## gas-phase dissociative electron attachment e⁻ + Ti(NMe2)2(OH)2 → Ti(NMe2)(OH)2 + NMe2⁻
B2GP-PLYP-D3(BJ)//ωB97X-D3(BJ) results
remark: not checked against measurements
thermochemical threshold energy at 0 K: 2.78 eV

## gas-phase ion-pair dissociation e⁻ + WOCl$_{3}$ → WCl$_{3}$⁺ + O⁻ + e⁻
PBE0-D3(BJ)//ωB97X-D3(BJ) results
remark: not checked against measurements; a ground state's spin is unsure
thermochemical threshold energy at 0 K: 13.69 eV

## the gas-phase ion-pair formation e⁻ + VCp → V⁺ + Cp⁻ + e⁻
r2SCAN-D4//ωB97X-D3(BJ) results
remark: not checked against measurements
thermochemical threshold energy at 0 K: 8.70 eV

## the gas-phase dissociative electron attachment e⁻ + SnMe(NMe2)3 → SnMe(NMe2)2 + NMe2⁻
r2SCAN-D4//ωB97X-D3(BJ) results
remark: not checked against measurements
thermochemical threshold energy at 0 K: 1.69 eV

## gas-phase ion-pair formation e⁻ + GaBr3(SMe2) → GaBr2(SMe2)⁺ + Br⁻ + e⁻
B2GP-PLYP-D3(BJ)//ωB97X-D3(BJ) results
remark: not checked against measurements
thermochemical threshold energy at 0 K: 6.88 eV

## the gas-phase ion-pair formation e⁻ + AlH3(CO) → AlH3⁻ + CO⁺ + e⁻
CCSD(T)//ωB97X-D3(BJ) results
remark: not checked against measurements
thermochemical threshold energy at 0 K: 14.02 eV

## gas-phase dissociative ionization e⁻ + AlMe(O2CH) → Al(O2CH) + CH3⁺ + 2 e⁻
B2GP-PLYP-D3(BJ)//ωB97X-D3(BJ) results
remark: not checked against measurements
thermochemical threshold energy at 0 K: 11.61 eV

## gas-phase dissociative electron attachment e⁻ + PtHMe3 → PtMe3 + H⁻
PBE0-D3(BJ)//ωB97X-D3(BJ) results
remark: not checked against measurements
thermochemical threshold energy at 0 K: 1.66 eV

## dissociative (e, 2e) ionisation of an isolated Ni(allyl) molecule into a singly charged nickel cation and neutral allyl
B2GP-PLYP-D3(BJ)//ωB97X-D3(BJ) results
remark: not checked against measurements
thermochemical threshold energy at 0 K: 9.56 eV

## the gas-phase ion-pair formation e⁻ + RuI(CO)4 → Ru(CO)4⁺ + I⁻ + e⁻
r2SCAN-D4//ωB97X-D3(BJ) results
remark: not checked against measurements
thermochemical threshold energy at 0 K: 6.69 eV

## H⁻ + NbH$_{2}$⁺ (rearranged) ion-pair channel of gas-phase NbH$_{3}$ under electron impact
PBE0-D3(BJ)//ωB97X-D3(BJ) results
remark: not checked against measurements; a structure keeps a stray imaginary mode
thermochemical threshold energy at 0 K: 9.11 eV

## gas-phase dissociative electron attachment e⁻ + PO(OMe)2 → P(OMe)2 + O⁻
B2GP-PLYP-D3(BJ)//ωB97X-D3(BJ) results
remark: not checked against measurements
thermochemical threshold energy at 0 K: 3.97 eV

## gas-phase dissociative electron attachment e⁻ + InCl3(PMe3) → InCl3⁻ + PMe3
B2GP-PLYP-D3(BJ)//ωB97X-D3(BJ) results
remark: not checked against measurements
thermochemical threshold energy at 0 K: -0.80 eV

## H⁻ production by DEA to gas-phase (CH$_{2}$SiH$_{3}$)$_{2}$ with SiH$_{3}$CHCH$_{2}$SiH$_{3}$ as the neutral fragment, parent molecule: 1,4-disilabutane
B2GP-PLYP-D3(BJ)//ωB97X-D3(BJ) results
remark: not checked against measurements
thermochemical threshold energy at 0 K: 3.42 eV

## gas-phase ion-pair formation e⁻ + BEt2Cl → BEtCl⁺ + C2H5⁻ + e⁻
r2SCAN-D4//ωB97X-D3(BJ) results
remark: not checked against measurements
thermochemical threshold energy at 0 K: 11.08 eV

## dissociative electron attachment to gas-phase HSCH$_{2}$CH$_{2}$SH forming SH⁻ and CH$_{2}$CH$_{2}$SH, parent molecule: 1,2-ethanedithiol
CCSD(T)//ωB97X-D3(BJ) results
remark: not checked against measurements
thermochemical threshold energy at 0 K: 0.86 eV

## gas-phase electron-impact dissociative ionization FeBr$_{2}$(CO) + e⁻ → Br⁺ + FeBr(CO) + 2e⁻
r2SCAN-D4//ωB97X-D3(BJ) results
remark: not checked against measurements
thermochemical threshold energy at 0 K: 14.61 eV

## gas-phase dissociative ionization e⁻ + Ga(allyl)Me → GaMe⁺ + allyl + 2 e⁻
r2SCAN-D4//ωB97X-D3(BJ) results
remark: not checked against measurements
thermochemical threshold energy at 0 K: 8.52 eV

## the gas-phase dissociative electron attachment e⁻ + IrCl → Ir⁻ + Cl
ωB97M-V//ωB97X-D3(BJ) results
remark: not checked against measurements; unsure, as CCSD(T) disagrees; includes a large, rough spin-orbit shift
thermochemical threshold energy at 0 K: 2.21 eV

## gas-phase dissociative electron attachment e⁻ + InH(OEt) → In(OEt) + H⁻
CCSD(T)//ωB97X-D3(BJ) results
remark: not checked against measurements
thermochemical threshold energy at 0 K: 0.10 eV

## the gas-phase ion-pair formation e⁻ + BF(OH) → BF⁺ + OH⁻ + e⁻
B2GP-PLYP-D3(BJ)//ωB97X-D3(BJ) results
remark: not checked against measurements
thermochemical threshold energy at 0 K: 13.24 eV

## gas-phase dissociative ionization e⁻ + SiMe3 → SiMe2⁺ + CH3 + 2 e⁻
ωB97M-V//ωB97X-D3(BJ) results
remark: not checked against measurements
thermochemical threshold energy at 0 K: 10.32 eV

## gas-phase dissociative electron attachment e⁻ + ZrCpCl3 → ZrCl3⁻ + Cp
PBE0-D3(BJ)//ωB97X-D3(BJ) results
remark: not checked against measurements; a ground state's spin is unsure
thermochemical threshold energy at 0 K: 2.89 eV

## dissociative ionization of gas-phase BOF by electron impact to give BF⁺ + O + 2e⁻
B2GP-PLYP-D3(BJ)//ωB97X-D3(BJ) results
remark: not checked against measurements
thermochemical threshold energy at 0 K: 18.34 eV